Au_6 on Mo(110)-(2×1)-O (0.5 ML, threefold hollow sites), putative global minimum, unreacted with the surface
functional: r2SCAN+rVV10
remark: this method missed its lab check; a larger cell may hold a lower, longer shape
Eb/n relative to isolated adatoms (positive = attractive): -0.01 eV
dissociation energy for loss of one atom as an isolated adatom: 0.14 eV
E/atom above the bulk metal: 0.50 eV
energy released per atom on forming the adsorbed cluster from free gas-phase atoms (positive if exothermic): 3.32 eV
binding energy relative to separate adsorbed clusters of 4 and 2 atoms (positive if bound): -0.33 eV
binding energy relative to separate adsorbed clusters of 3 and 3 atoms (positive if bound): -1.15 eV

Ir2 adsorbed on the fluorinated α-Al2O3(0001) surface with 15.3 bridging F atoms per nm², putative global minimum, unreacted with the surface
functional: HSE06+D3(BJ)//r2SCAN+rVV10
remark: the same calculation in r2SCAN+rVV10 missed its lab check
Eb/n relative to isolated adatoms (positive = attractive): 1.63 eV
dissociation energy for loss of one atom as an isolated adatom: 3.26 eV
energy released per atom on forming the adsorbed cluster from free gas-phase atoms (positive if exothermic): 1.98 eV

a 4-atom Nb cluster on bare NiAl(110), lowest form found, unreacted with the surface
functional: r2SCAN+rVV10
remark: this method missed its lab check
Eb/n relative to isolated adatoms (positive = attractive): 1.17 eV
dissociation energy for loss of one atom as an isolated adatom: 1.92 eV
E/atom above the bulk metal: 1.29 eV
energy released per atom on forming the adsorbed cluster from free gas-phase atoms (positive if exothermic): 5.47 eV
binding energy relative to separate adsorbed clusters of 2 and 2 atoms (positive if bound): 2.35 eV

Pt_2 on clean RuO2(110), putative global minimum, unreacted with the surface
functional: RPBE
remark: the same calculation in r2SCAN+rVV10 missed its lab check; the slab's magnetism may be an artefact
Eb/n relative to isolated adatoms (positive = attractive): 0.62 eV
dissociation energy for loss of one atom as an isolated adatom: 1.23 eV
E/atom above the bulk metal: 1.60 eV
energy released per atom on forming the adsorbed cluster from free gas-phase atoms (positive if exothermic): 3.22 eV

Pt_2 on W(110)-(2×1)-O (0.5 ML, threefold hollow sites), putative global minimum, unreacted with the surface
functional: RPBE
remark: the same calculation in r2SCAN+rVV10 missed its lab check; rests on an intact structure that is metastable against reacting with the surface
Eb/n relative to isolated adatoms (positive = attractive): 0.03 eV
dissociation energy for loss of one atom as an isolated adatom: 0.05 eV
E/atom above the bulk metal: 0.09 eV
energy released per atom on forming the adsorbed cluster from free gas-phase atoms (positive if exothermic): 4.74 eV

cluster of 6 Ir atoms on Si(111) with each top Si atom bonded to one CH3, putative global minimum, unreacted with the surface
functional: HSE06+D3(BJ)//r2SCAN+rVV10
remark: the same calculation in r2SCAN+rVV10 missed its lab check; may include a change of the surface itself; an atom lies within the surface; includes the cost of raising sunken adatoms to the surface; a larger cell may hold a lower, longer shape; rests on an intact structure that is metastable against reacting with the surface
Eb/n relative to isolated adatoms (positive = attractive): -1.71 eV

a 3-atom Pt cluster on monolayer MoSe2, lowest form found, unreacted with the surface
functional: rev-vdW-DF2
remark: the same calculation in r2SCAN+rVV10 missed its lab check
Eb/n relative to isolated adatoms (positive = attractive): 0.58 eV
dissociation energy for loss of one atom as an isolated adatom: 1.47 eV
E/atom above the bulk metal: 2.38 eV

Pd_2 on clean TiC(100), putative global minimum, unreacted with the surface
functional: r2SCAN+rVV10
remark: this method missed its lab check
Eb/n relative to isolated adatoms (positive = attractive): 0.21 eV
dissociation energy for loss of one atom as an isolated adatom: 0.43 eV
energy released per atom on forming the adsorbed cluster from free gas-phase atoms (positive if exothermic): 3.74 eV

6-atom Bi cluster on the clean buckled-dimer Ge(100)-p(2×2) surface, putative global minimum, unreacted with the surface
functional: rev-vdW-DF2
remark: the same calculation in r2SCAN+rVV10 missed its lab check; may include a change of the surface itself
Eb/n relative to isolated adatoms (positive = attractive): 0.62 eV
dissociation energy for loss of one atom as an isolated adatom: 1.23 eV

cluster of 3 Sb atoms on Ru(0001) precovered with 0.25 ML of O at hcp sites in a (2×2) pattern, putative global minimum, unreacted with the surface
functional: r2SCAN+rVV10
remark: this method missed its lab check; the slab's magnetism may be an artefact
Eb/n relative to isolated adatoms (positive = attractive): -0.05 eV
energy released per atom on forming the adsorbed cluster from free gas-phase atoms (positive if exothermic): 4.08 eV

Zn_5 on clean GaN(10-10), putative global minimum, unreacted with the surface
functional: DFT-PBEsol
remark: the same calculation in r2SCAN+rVV10 missed its lab check
Eb/n relative to isolated adatoms (positive = attractive): 0.28 eV
dissociation energy for loss of one atom as an isolated adatom: 0.73 eV
E/atom above the bulk metal: 0.28 eV
energy released per atom on forming the adsorbed cluster from free gas-phase atoms (positive if exothermic): 1.30 eV
binding energy relative to separate adsorbed clusters of 3 and 2 atoms (positive if bound): 1.18 eV

a 4-atom Pd cluster on α-cristobalite SiO2(101) with 4.9 F per nm², lowest form found, unreacted with the surface
functional: rev-vdW-DF2
remark: the same calculation in r2SCAN+rVV10 missed its lab check; an atom lies within the surface
Eb/n relative to isolated adatoms (positive = attractive): 1.24 eV
dissociation energy for loss of one atom as an isolated adatom: 2.34 eV

Mn_3 on clean MgO(100), putative global minimum, unreacted with the surface
functional: r2SCAN+rVV10
remark: this method missed its lab check
Eb/n relative to isolated adatoms (positive = attractive): 0.52 eV
dissociation energy for loss of one atom as an isolated adatom: 0.87 eV
energy released per atom on forming the adsorbed cluster from free gas-phase atoms (positive if exothermic): 1.50 eV

Zn_5 on bare β-Mo2N-type tetragonal W2N(001), putative global minimum, unreacted with the surface
functional: RPBE
remark: the same calculation in r2SCAN+rVV10 missed its lab check; the surface is metastable, as it has a lower form
Eb/n relative to isolated adatoms (positive = attractive): 0.09 eV
dissociation energy for loss of one atom as an isolated adatom: 0.28 eV
E/atom above the bulk metal: -0.42 eV
energy released per atom on forming the adsorbed cluster from free gas-phase atoms (positive if exothermic): 1.16 eV
binding energy relative to separate adsorbed clusters of 3 and 2 atoms (positive if bound): 1.01 eV

Pt_6 cluster supported on a MoTe2 monolayer, putative global minimum, unreacted with the surface
functional: r2SCAN+rVV10
remark: this method missed its lab check; rests on an intact structure that is metastable against reacting with the surface; the program warned about an electronic state
Eb/n relative to isolated adatoms (positive = attractive): 0.60 eV
dissociation energy for loss of one atom as an isolated adatom: 0.71 eV
E/atom above the bulk metal: 1.89 eV
energy released per atom on forming the adsorbed cluster from free gas-phase atoms (positive if exothermic): 4.22 eV
binding energy relative to separate adsorbed clusters of 4 and 2 atoms (positive if bound): 1.42 eV
binding energy relative to separate adsorbed clusters of 3 and 3 atoms (positive if bound): 2.09 eV

Sb_2 on clean InP(110), putative global minimum, unreacted with the surface
functional: rev-vdW-DF2
remark: the same calculation in r2SCAN+rVV10 missed its lab check
Eb/n relative to isolated adatoms (positive = attractive): 0.33 eV
dissociation energy for loss of one atom as an isolated adatom: 0.67 eV
energy released per atom on forming the adsorbed cluster from free gas-phase atoms (positive if exothermic): 2.51 eV